DFT-LDA predicts that Pt (space group Fm-3m, no. 225) has a spin contribution to the Pt magnetic moment of 0.00 μB.